DFT results

Calculations on Rh5Ir3 (space group P4/mmm) with DFT (r2SCAN) yield a shear modulus of 188 GPa and an elastic modulus of 471 GPa.